{"compound": "trigonal Li₃O₂Zr₆", "space_group": "P3̄m1", "method": "r²SCAN", "total magnetic moment per atom [μB per atom]": 0.00}
{"compound": "hexagonal Co₃GaZr₂", "space_group": "P6₃/mmc", "system": "(202̄3) surface plane, treated as non-magnetic", "method": "GGA-PBEsol", "specific surface energy [J/m^2]": 2.31}
{"compound": "cubic Bi₄Br₉Ca₁₂Na₃Se₃", "space_group": "Pm3̄n", "method": "HSEsol", "calculated electronic band gap [eV]": 2.23}
{"compound": "hexagonal Nb₂S₆Ti", "space_group": "P6₃/mcm", "method": "r2SCAN+rVV10", "remark": "the magnetic order is undecided", "maximum atomic magnetic moment μ_max [Bohr magnetons]": 0.40, "saturation magnetization [T]": 0.00, "abs((N_↑ − N_↓)/(N_↑ + N_↓)) at EF [%]": 0.00, "energetic preference for ferromagnetism over the lowest-lying alternative ordering [meV per magnetic atom]": -1}
{"compound": "tetragonal AlCuPt₂", "space_group": "P4/mmm", "system": "(103) surface plane", "method": "r²SCAN", "specific surface energy [J/m^2]": 1.68}
{"compound": "W31N48", "space_group": "C2", "system": "interstitial H", "method": "r²SCAN", "binding energy Eb of one inserted H atom [eV]": 1.22, "change in cell volume induced by one extra hydrogen atom [Å3]": 1.9, "change in total magnetic moment of the cell on adding one H atom [Bohr magnetons]": -1.23}
{"compound": "trigonal Ge₂MgNaSe₆Y", "space_group": "P312", "method": "HSE", "calculated electronic band gap [eV]": 2.59}
{"compound": "LuCuZn2O4", "space_group": "R-3m", "method": "r²SCAN", "cell volume per atom [Å³ per atom]": 13.0}
{"compound": "Ruddlesden-Popper Sr2TiO4", "space_group": "I4/mmm", "method": "the study of doping limits (r2SCAN, against HSE06's band edges)", "n-type doping limit below the CBM [eV]": -1.49}
{"compound": "orthorhombic FeMn₂O₅", "space_group": "Cmcm", "method": "r²SCAN", "bulk modulus [GPa]": 175}
{"compound": "rhombohedral O₁₁S₂V₂", "space_group": "R32", "method": "r2SCAN+rVV10", "heat of formation [eV atom⁻¹]": -1.83}
{"compound": "orthorhombic B₉Mn₈Si₂V", "space_group": "Cmcm", "system": "(010) surface plane", "method": "r²SCAN", "vacuum work function [eV]": 4.21}